First-principles data

DFT-r2SCAN predicts that monoclinic ReLi$_{2}$NaRb$_{2}$O$_{6}$ (C2/m) has a mean Bader basin volume (Rb) of 25.4 Å³, a mean Bader basin volume (Na) of 8.6 Å³, a mean Bader basin volume (Li) of 3.4 Å³, a mean Bader basin volume (Re) of 8.7 Å³ and a mean Bader basin volume (O) of 16.8 Å³. DFT-r2SCAN predicts that Sr2MgIr4Sn3 (P-4m2) has a mean Bader charge (Sr) of 1.42 e, a mean Bader charge (Mg) of 1.55 e, a mean Bader charge (Ir) of -1.42 e and a mean Bader charge (Sn) of 0.43 e. r2SCAN+rVV10 shifted to the HSE06 gap predicts that C12H12F6N4Si (P-1) has a refractive index at 589 nm (at 56° from a) of 1.49, a refractive index at 589 nm (at 35° from c) of 1.81 and a refractive index at 589 nm (at 38° from a) of 1.98. r2SCAN+rVV10 gives monoclinic Bi$_{3}$In$_{2}$Ca (C2/c) a permittivity at 633 nm (ε1) of -20 and a permittivity at 633 nm (ε2) of 21. DFT-r2SCAN predicts that monoclinic AlPd$_{3}$Ca (Cm) has a permittivity at 633 nm (ε1) of -4.8 and a permittivity at 633 nm (ε2) of 15. r2SCAN+U predicts that GdCu3Mn4O12 (Im-3) has an electrons per atom (filled shells, Mn 3d) of 4.8, a band centre from the Fermi level (filled shells, Mn 3d) of -5.00 eV, an electrons per atom (filled shells, O 2p) of 5.0 and a band centre from the Fermi level (filled shells, O 2p) of -4.20 eV. r2SCAN+rVV10 predicts that Na3La2PuS6 (C2/m) has a sizes of spin moments (with spin-orbit coupling, Pu) of 4.55 μB and a net spin moment (with spin-orbit coupling) of 4.86 μB per formula unit. r2SCAN+rVV10 predicts that La2GeSe (Pmmn) has a sunlight absorbed by an opaque piece of 63 %, a daylight through a 10 nm film of 47 %, a width of hyperbolic range of 0.00 eV and a mean interband ε2 from 800 to 2500 nm of 15.